Co3CuAg2Sn2 [Pmm2] by PBE (remark: doubtful: it includes the strain energy of another functional's geometry) -> excess enthalpy over a mechanical mixture of Pmm2 Co3Cu3Sn2 and Pmm2 Co3Ag3Sn2 29.88 meV per atom